Simulation summary

## tetragonal La5PSb4 (space group I4/mmm, no. 139), (001) biaxial strain, ε = +1.2%
GAM results
volume: 35.8 Å³ per atom

## Sn3SeTe2 (space group C2/c), -2.4% biaxial strain in the (001) plane
PET-OMAD-S (machine-learned potential) results
volume: 28.9 Å³ per atom

## orthorhombic NbVReMoB4 (space group Amm2, no. 38), (100) biaxial strain, ε = +0.5%
DFT-r2SCAN results
longest distance from Re to its first shell of neighbours: 2.447 Å
strain normal to the (100) plane: -0.325 %

## rhombohedral La2NiZrO6 (space group R-3, no. 148), at the lattice parameters of La2NiTiO6
DFT-r2SCAN results
largest spin moment on one atom: 1.652 μB

## RbAsH4 (space group C2)
DFT-PBEsol results
density: 2.653 g/cm³
mean distance to the nearest neighbour: 1.849 Å
lattice constant a: 7.524 Å
lattice constant b: 4.669 Å
lattice constant c: 6.224 Å
β of the conventional cell: 109.7 °

## tetragonal MgZr2Mo (space group P4/mmm, no. 123)
DFT (LDA) results
remark: doubtful: it includes the strain energy of another functional's geometry
formation energy: 0.00 eV per atom

## tetragonal MnNi2Pd2Cu3 (space group P4mm, no. 99)
PET-OMat-S (machine-learned potential) results
volume: 12.6 Å³ per atom

## monoclinic Cu2ZnSnS3Se (space group Cc, no. 9)
DFT-r2SCAN results
volume: 20.8 Å³ per atom

## rhombohedral In3Ga5As8 (space group R3m, no. 160), R3m-type order, 25% pairs of dissimilar atoms
DFT-r2SCAN results
volume: 24.9 Å³ per atom

## orthorhombic Rb2Ag2ZrSe4 (space group C222, no. 21), under 2 GPa
PET-OMAD-S (machine-learned potential) results
volume: 27.0 Å³ per atom

## orthorhombic Hf2Ti2PdCu (space group Cmmm, no. 65), (001) biaxial strain, ε = -1.2%
DFT-r2SCAN results
volume: 17.2 Å³ per atom

## rock-salt yttrium(III) nitride, (110) biaxial strain, ε = +1.6%
DFT-r2SCAN results
energy relative to the unstrained cell: 8.485 meV/atom
mean in-plane stress, positive in tension: 5.877 GPa

## Cu2ZnSiS4 (space group Pmn21), +4.5% uniaxial strain along [010]
DFT-r2SCAN results
hole mass (harmonic mean over directions): 0.941 m_e
energy relative to the unstrained cell: 10.65 meV/atom
uniaxial stress, positive in tension: 4.348 GPa

## tetragonal dimolybdenum boride (Mo2B) (space group I4/mcm, no. 140), at the lattice parameters of Mn2B
DFT (LDA) results
theoretical band gap: 0.00 eV

## orthorhombic Li3CuI4 (space group Amm2, no. 38)
DSH results
theoretical smallest direct gap: 5.551 eV

## Y8Ni (space group P-62m)
DFT-HSE06 results
density of states within about 0.2 eV of the Fermi level: 0.882 states/eV per atom

## cubic TiFe4Ir (space group F-43m, no. 216), -2.4% [001] uniaxial strain
rVV10 results
density of states within about 0.2 eV of the Fermi level: 1.207 states/eV per atom
spin polarisation near the Fermi level: -20.25 %
largest spin moment on one atom: 1.817 μB
magnetocrystalline anisotropy (positive for an easy axis): -0.001 meV/atom
magnetocrystalline anisotropy per volume (positive for an easy axis): -0.015 MJ/m³
orbital moment of the most magnetic element: 0.088 μB

## Na3FeAs2 (space group Ibam)
DFT-PBE results
volume: 23.2 Å³ per atom

## trigonal GaAl3N2P2 (space group P3m1, no. 156)
SCAN results
remark: doubtful: it includes the strain energy of another functional's geometry
formation energy: -0.64 eV per atom

## triclinic C4H6N4O3S2 (space group P-1, no. 2), under 4 GPa
HSE06+D3(BJ) results
remark: doubtful: the cell isn't fully relaxed
theoretical band gap: 4.22 eV

## triclinic Cu2InAlSSe3 (space group P1, no. 1)
SCAN results
remark: doubtful: it includes the strain energy of another functional's geometry
formation energy: -0.66 eV per atom

## cubic Pb2AlNbO6 (space group Fm-3m, no. 225), -1.2% [110] uniaxial strain
SevenNet-0+D3(BJ) (machine-learned potential) results
volume: 12.2 Å³ per atom

## KFeP (space group P4/nmm), at 1.5 GPa
DFT-r2SCAN results
density: 3.043 g/cm³
mean distance to the nearest neighbour: 2.524 Å
mean distance from the K site to its 18 nearest neighbours: 3.878 Å

## tetragonal MoFe2Pt3 (space group P4/mmm, no. 123)
DFT-PBEsol results
formation energy: -0.24 eV per atom